Simulation summary

Q: What does transition-state theory on optB88-vdW//r2SCAN+rVV10 give for the reaction InCp → In* + C5H5* (InCp = (cyclopentadienyl)indium) at a full inhibitor layer of aniline (bound by aniline → C6H6N* + ½ H2; 2.6 per nm²), less one molecule per cell, on bare Mo(110) (1.54 nm² cell, gas at 10 Pa) (remark: not checked against measurements; the product can fall back, so it assumes a further step that takes 1 s; with estimated vibrations)?
A: The log10(net TOF / s⁻¹) at 150 °C, without competing reactions is -2.3, the log10(net TOF / s⁻¹) at 250 °C, without competing reactions is -1.9 and the log10(net TOF / s⁻¹) at 350 °C, without competing reactions is -1.7.

Task: estimate the transition-state theory on optB88-vdW//r2SCAN+rVV10 result for the reaction MoCl5 → MoCl4* + Cl* on amorphous Al₂O₃ slab terminated by 7.2 F per nm² (at a gas pressure of 10 Pa, in a 1.11 nm² simulation cell) (remark: r2SCAN+rVV10 missed its lab check on sticking probabilities; includes a rearrangement of the surface; one patch of a glass that a learned potential made; the adsorbed molecule has a nearly broken bond; the product can fall back, so it assumes a further step that takes 1 s; the saddle may be that of another motion; the slab has a lower form; with estimated vibrations).
Answer: log10(net TOF / s⁻¹) at 150 °C, without competing reactions -7.4, log10(net TOF / s⁻¹) at 250 °C, without competing reactions -6.2, log10(net TOF / s⁻¹) at 350 °C, without competing reactions -6.8 and log10(net TOF / s⁻¹) at 450 °C, without competing reactions -7.9

Q: What does transition-state theory on rev-vdW-DF2//r2SCAN+rVV10 give for the reaction W-[C4H11Si]* + MoCl5 → W-MoCl4* + [C4H11Si]Cl at a full inhibitor layer of butylsilane (bound by SiH3(nBu) → SiC4H11* + ½ H2; 4.7 per nm²) on clean (110) facet of W (at a gas pressure of 10 Pa, in a 1.48 nm² simulation cell) (remark: not checked against measurements; from a constrained structure, not a true saddle; other bonds change too; the adsorbed precursor is ionized, so this holds only at about one per cell; the top is only an upper limit; the top may be a constrained point on the way into the layer; with estimated vibrations)?
A: The log10(net TOF / s⁻¹) at 250 °C, without competing reactions is -2.5, the log10(net TOF / s⁻¹) at 400 °C, without competing reactions is -2.3 and the log10(net TOF / s⁻¹) at 550 °C, without competing reactions is -2.0.

Task: estimate the transition-state theory on optB88-vdW//r2SCAN+rVV10 result for the reaction [C3H3N2]H* + HfCl4 → [C3H3N2]HfCl3* + HCl at a full inhibitor layer of imidazole (bound by imidazole + OH* → C3H3N2* + H2O; 3.3 per nm²) on amorphous HfO₂ with 6.7×10¹⁴ OH/cm² (at a gas pressure of 10 Pa, in a 1.19 nm² simulation cell) (remark: not checked against measurements; an unconfirmed saddle; one patch of a glass that a learned potential made; with estimated vibrations).
Answer: log10(net TOF / s⁻¹) at 150 °C, without competing reactions -12.3, log10(net TOF / s⁻¹) at 250 °C, without competing reactions -7.4 and log10(net TOF / s⁻¹) at 350 °C, without competing reactions -4.1

Task: estimate the transition-state theory on r2SCAN+rVV10 result for the reaction N-H* + Ru(EtCp)2 → N-Ru(EtCp)* + EtCpH (Ru(EtCp)2 = bis(ethylcyclopentadienyl)ruthenium) at a full inhibitor layer of 1,2-ethanedithiol (bound by ethanedithiol + NH2* → C2H5S2* + NH3; 3.4 per nm²) on amorphous Si3N4 with 4.3 NH2 and 4.3 NH per nm² (1.16 nm² cell, gas at 10 Pa) (remark: not checked against measurements; an unconfirmed saddle; crowded by its periodic images; its edge-sharing tetrahedra may be unusually reactive; one patch of a glass that a learned potential made; the reference layer relaxed to a lower form; the separated products may be too high; the slab has a lower form; with estimated vibrations).
Answer: log10(net TOF / s⁻¹) at 150 °C, without competing reactions -33.1, log10(net TOF / s⁻¹) at 250 °C, without competing reactions -27.1 and log10(net TOF / s⁻¹) at 350 °C, without competing reactions -22.9

Q: What does transition-state theory on r2SCAN+rVV10 give for the reaction Hf(MeCp)2Me2 → C14H19Hf* + H* (by C-H scission; Hf(MeCp)2Me2 = dimethylbis(methylcyclopentadienyl)hafnium) on bare TiSi₂ (C54) (001) (at a gas pressure of 10 Pa, in a 1.57 nm² simulation cell) (remark: this method missed its lab check on sticking probabilities; assumes that the H is carried off; includes a rearrangement of the surface; other bonds change too; the slab has a lower form)?
A: The log10(net TOF / s⁻¹) at 150 °C, without competing reactions is 2.4, the log10(net TOF / s⁻¹) at 250 °C, without competing reactions is 3.8, the log10(net TOF / s⁻¹) at 350 °C, without competing reactions is 3.9 and the log10(net TOF / s⁻¹) at 450 °C, without competing reactions is 3.4.

Q: What does transition-state theory on r2SCAN+rVV10 give for the reaction [C4H7O]* + Mo(CO)6 → [C4H7O]Mo(CO)5* + CO at a full inhibitor layer of butanal (bound by butanal → C4H7O* + ½ H2; 5.6 per nm²) on bare TiN(100) (1.78 nm² cell, gas at 10 Pa) (remark: not checked against measurements; an unconfirmed saddle; the separated products may be too high; with estimated vibrations)?
A: The log10(net TOF / s⁻¹) at 150 °C, without competing reactions is -26.3, the log10(net TOF / s⁻¹) at 250 °C, without competing reactions is -21.7 and the log10(net TOF / s⁻¹) at 350 °C, without competing reactions is -18.5.

Task: estimate the transition-state theory on optB88-vdW//r2SCAN+rVV10 result for the reaction [C4H12NSi]* + Ru(C6H6)(chd) → [C4H12NSi]Ru(C6H6)* + chd (Ru(C6H6)(chd) = (benzene)(1,3-cyclohexadiene)ruthenium) at a full inhibitor layer of bis(dimethylamino)dimethylsilane (bound by SiMe2(NMe2)2 + H* → SiC4H12N* + C2H7N; 0.7 per nm²) on methylated amorphous SiO2 (a model of SiOCH), with 2.8 Si-CH3 and 1.4 OH per nm² (1.45 nm² cell, gas at 10 Pa) (remark: not checked against measurements; from a constrained structure, not a true saddle; one patch of a glass that a learned potential made; the products lie above the transition state; the slab may have a lower form; with estimated vibrations).
Answer: log10(net TOF / s⁻¹) at 150 °C, without competing reactions -20.9 and log10(net TOF / s⁻¹) at 250 °C, without competing reactions -17.2